First-principles data

LiSrBi (Pnma), (100) surface
functional: r2SCAN
surface energy: 0.67 J/m2

monoclinic Ba<sub>6</sub>BiP<sub>3</sub> (P2<sub>1</sub>/m), (10-3) slab
functional: r2SCAN+rVV10
surface energy: 0.55 J/m2

tetragonal Sr<sub>2</sub>InTaO<sub>6</sub> (I4/m), (110) slab
functional: r2SCAN
surface energy: 1.25 J/m2

GeSi7 (P-43m), (310) surface
functional: r2SCAN
surface energy: 1.51 J/m2

In3Se (R-3m), (10-11) surface
functional: r2SCAN+rVV10
surface energy: 0.51 J/m2

tetragonal SrMnAsF (P4/nmm), (103) slab
functional: r2SCAN
remark: may be polar
surface energy: 0.92 J/m2

monoclinic MnBO<sub>3</sub> (C2/c), (10-1) slab
functional: r2SCAN
surface energy: 0.45 J/m2

orthorhombic Pb<sub>2</sub>In<sub>3</sub>Br<sub>7</sub> (Cmc2<sub>1</sub>), (111) slab
functional: r2SCAN
surface energy: 0.13 J/m2